Formula & Space group & Theory & Result \\
\hline
Ba$_3$PdAg$_3$ & C2/m & r2SCAN meta-GGA & Ba 5d partial density of states at the Fermi level per eV per Ba atom 0.83; Pd 4d partial density of states at the Fermi level per eV per Pd atom 0.13; Ag 4d partial density of states at the Fermi level per eV per Ag atom 0.029 \\
Sc$_3$Zn$_9$Al$_2$ & Immm & r2SCAN meta-GGA & interband ε$_2$ at 0.5 eV 71; interband ε$_2$ at 0.75 eV 61; interband ε$_2$ at 1 eV 42; interband ε$_2$ at 1.25 eV 30; interband ε$_2$ at 1.5 eV 25; interband ε$_2$ at 2 eV 19 \\
Tm$_5$(BO$_3$)$_2$F$_9$ & C2/c & r2SCAN meta-GGA & elastic constant C$_{11}$ 174 GPa; elastic constant C$_{12}$ 98.3 GPa; elastic constant C$_{13}$ 81.0 GPa; elastic constant C$_{22}$ 236 GPa; elastic constant C$_{23}$ 121 GPa; elastic constant C$_{33}$ 281 GPa \\
SrCa$_5$O$_6$ & C2/m & r2SCAN meta-GGA & hole effective mass at 35 degrees from the crystallographic c direction 1.3 m_e; m* of holes at 35° from the normal to (100) 1.5 m_e; effective mass of holes in the b direction 1.5 m_e \\